Computed values

β-Si₃N₄(0001) with 6.0 NH₂/nm² and 6.0 NH/nm², band of the N-H stretch of weakly hydrogen-bonded NH bonded to Hf and Si (one mode per cell) at the reacting site before the step N-Hf(NH2)(NMe2)2* + NH3 → N-Hf(NH2)2(NMe2)* + HNMe2 (earlier: Hf(NMe2)4 binds at N-H and loses NMe2 as HNMe2, then NH3 replaces the grafted group's NMe2 with NH2, releasing HNMe2), cell area 1.5 nm² by rev-vdW-DF2 (remark: such values missed their lab check in r2SCAN+rVV10) → harmonic vibrational frequency 3417 cm-1
In-Ga-Zn oxide (amorphous, 2:3:1 metal atomic ratio), O atom (of a hydroxyl; neighbours Ga at 1.91 Å (which has 5 O), In at 2.37 Å (6 O); H at 0.974 Å; 0.97 Å from the defect) at interstitial H (charge +1; as a hydroxyl; nearest metals Ga at 2.3 Å, Ga at 2.6 Å, In at 2.6 Å, In at 3.0 Å and Ga at 3.0 Å), 1 eV broadening, energies calibrated against the measured ZnO peak by LAK with a full core hole on r2SCAN geometries (remark: not checked against measurements; a learned potential made the glass) → O K-edge absorption cross section at the 1st of 2 peaks 1.23 Mb, X-ray absorption cross-section σ at the 2nd of 2 O K-edge peaks 0.95 Mb
amorphous In-Ga-Zn oxide (In:Ga:Zn = 3:1:2), In atom (bonded to 6 O; 3.59 Å from the defect) at interstitial H (charge -1; as H on metal; nearest metals In at 1.8 Å, Zn at 2.0 Å, Ga at 2.7 Å, In at 2.8 Å and Zn at 2.9 Å) by r²SCAN (remark: not checked against measurements; a learned potential made the glass; usually not the lowest form at this charge; includes a lasting rearrangement of the glass; without the cell's charged background, about 0.2 eV higher per unit of positive charge; with the core hole its sign may differ) → In 1s binding energy shift in the initial-state approximation, relative to the In mean in the pristine film -0.41 eV, initial-state contribution to the In 1s binding energy shift, referenced to the same atom with no defect present -0.34 eV
inward C diffusion at W(100), C coverage 1.2 atoms/nm², from the most stable surface site to the most stable subsurface site up to 2.15 Å deep by BEEF-vdW + harmonic transition-state theory on rescaled rev-vdW-DF2 geometries and vibrations (remark: the same calculation in rev-vdW-DF2 missed its lab check) → log₁₀ k (T = 200 °C, k in s⁻¹) -15.3, log₁₀ k (T = 300 °C, k in s⁻¹) -10.3, log₁₀ k (T = 400 °C, k in s⁻¹) -6.8
monoclinic HfO₂, W–La defect pair (W_Hf–La_Hf), charge -1, spin 1, about C1 symmetry, nucleus: W with 7 O at 1.97 to 2.21 Å, part of the defect and with the most spin by PBEsol on HSE06 geometries → ∫(ρ↑ − ρ↓) dV over the atom's Voronoi cell 1.341 electrons
orthorhombic Hf0.5Zr0.5O2(100) on amorphous SiO2, O atom (bonded to 1 Si at 1.63 Å, 1 Zr at 2.15 Å and 1 Hf at 2.24 Å; 2.8 Å from the defect's centre; at the interface) at an O vacancy (charge -2; 0.4 Å into the orthorhombic Hf0.5Zr0.5O2 from the interface) in a stack by HSE06 ΔSCF (remark: atoms' shifts narrowly missed their lab check; one small model of the interface; the alloy is an ordered stand-in) → O 1s core-level binding-energy shift relative to the mean line inside the defect-free orthorhombic Hf₀.₅Zr₀.₅O₂ -0.19 eV
Ge_2O≡Ge• dangling bond with added SH, near the HfO₂/Ge(001) interface, 0.3 Å deep in Ge, interface 2, bottom Ge(001)/HfO₂ interface by r²SCAN (remark: one site in one model; one charge is only metastable; a lower structure may be missing; the passivant also bonds to other atoms; the same calculation in HSE06 missed its lab check) → (+2/+1) charge transition level above the Ge VBM 0.39 eV
glassy GeSe, reaction Ge-Ge + CH3OH → Ge-OCH3 + H-Ge of one molecule with one Ge-Ge bond, representative site, bond length 2.47 Å, first shell of attacked Ge: 2 Se + 2 Ge, first shell of leaving Ge: 2 Se + 2 Ge at 91°, 102°, 151° to the bond by transition-state theory on r2SCAN+rVV10 (remark: not checked against measurements; a learned potential made the glass; no tunnelling or back reaction) → pre-exponential factor including the ZPE term at 900 °C (log10 of the value in s⁻¹) 13.1
XeF₂ + clean bixbyite In₂O₃(111) system, coverage 0.56 per nm², reacted: split into XeF (on O) and F (on In), 1 Xe-F bond opened by r2SCAN+rVV10 (remark: not checked against measurements; other products may be lower) → reaction energy for chemisorption from the gas, with reaction at the surface (negative = exothermic) -2.16 eV
3C-SiC (No. 216), Fe substitutional on C (Fe_C), charge state +3, 3 unpaired electrons, off-site Fe resembling a vacancy-interstitial pair by r²SCAN → length of each of the 3 shortest Fe–C contacts, counting neighbors of Fe and of its unrelaxed position 2.03 Å, spring constant for stretching between iron and each of the 3 closest carbon atoms adjacent to it or to its initial position 7.2 eV/Å², length of each of the 3 shortest Fe–Si contacts, counting neighbors of Fe and of its unrelaxed position 2.22 Å, spring constant for stretching between iron and each of the 3 closest silicon atoms adjacent to it or to its initial position 10.5 eV/Å², iron–silicon separation for the 4th closest Si in the combined coordination environment of Fe and its unrelaxed site 3.59 Å, Fe–Si stretching force constant for the 4th nearest Si among the neighbors of Fe and of its initial site -0.7 eV/Å²
amorphous In-Ga oxide (In:Ga = 3:1), O atom (bonded to 3 In; 3.39 Å from the defect) at interstitial H (charge -1; as H on metal; nearest metals Ga at 1.6 Å, In at 2.3 Å, In at 3.0 Å, Ga at 3.4 Å and In at 3.5 Å) by r²SCAN (remark: such values missed their lab check; a learned potential made the glass; usually not the lowest form at this charge; includes a lasting rearrangement of the glass) → C_Q (e²qQ/h) of ¹⁷O 3.71 MHz, asymmetry parameter η of the electric field gradient tensor 0.48
gaseous W(CO)4(NCMe), name: (acetonitrile)tetracarbonyltungsten by binary-encounter-Bethe (BEB) theory on Hartree-Fock orbitals with an ωB97M-V threshold (remark: not checked against measurements) → electron-impact total ionization cross section (TICS) at 8 eV 0.0528 Å², electron-impact total ionization cross section (TICS) at 10 eV 0.759 Å², electron-impact total ionization cross section (TICS) at 12 eV 1.75 Å², electron-impact total ionization cross section (TICS) at 15 eV 3.14 Å², electron-impact total ionization cross section (TICS) at 20 eV 6.26 Å², electron-impact total ionization cross section (TICS) at 30 eV 12.7 Å²
amorphous InZnO_x (In/Zn = 1/1), O atom (bonded to 2 In and 1 Zn; 3.93 Å from the defect) at an O vacancy with one H 2.3 Å away (charge -1; as H on metal; the missing O was bonded to 1 In and 3 Zn; the metals nearest to the vacant site are In at 1.5 Å, Zn at 1.7 Å, Zn at 1.9 Å, Zn at 2.4 Å and Zn at 3.4 Å) by r²SCAN (remark: such values missed their lab check; a learned potential made the glass; it may ionize in a larger cell; metals trap two of the electrons, and in HSE06 such forms are almost never as stable as charge +1) → C_Q (e²qQ/h) of ¹⁷O -3.83 MHz, asymmetry parameter η of the electric field gradient tensor 0.87
orthorhombic MoN (No. 62), B bound to the Mo vacancy by PBEsol on rescaled r2SCAN geometries (remark: not checked against measurements) → log₁₀(N_vac/N_host) for a trapped B fraction of 0.5 at T = 100 °C -39.4, log₁₀(N_vac/N_host) for a trapped B fraction of 0.5 at T = 400 °C -21.8, log₁₀(N_vac/N_host) for a trapped B fraction of 0.5 at T = 800 °C -13.6
aqueous HF attack on the Si-H bond of Si(SiH₃)F₂-H, a cluster model of silicon, in the presence of H₃O⁺, microsolvated by 3 additional H2O, c(preassociated etchant) = 1 mol/L, associative path by ωB97M-V/C-PCM//B3LYP-D4 (remark: this method missed its lab check) → ΔG of the reactant complex vs. separated reactants (25 °C) 39.7 kJ mol⁻¹, ΔG(INT) vs. separated reactants (adduct, 25 °C) 64.3 kJ mol⁻¹, relative Gibbs energy of TS2 (Si-H cleavage and H transfer, 25 °C, separated reactants = 0) 80.1 kJ mol⁻¹, ΔGPC relative to isolated reactants (T = 25 °C) -82.6 kJ mol⁻¹
In-Ga-Zn oxide (amorphous, 2:1:1 metal atomic ratio), Zn atom (bonded to 5 O; 3.93 Å from the defect) at an O vacancy (charge +2; the missing O was bonded to 3 In and 1 Zn; nearest metals In at 2.2 Å, In at 2.4 Å, In at 2.4 Å, Zn at 2.9 Å and Ga at 3.5 Å) by HSE06 on r2SCAN geometries (remark: such values missed their lab check; a learned potential made the glass; includes a lasting rearrangement of the glass) → ⁶⁷Zn quadrupolar coupling constant C_Q -17.2 MHz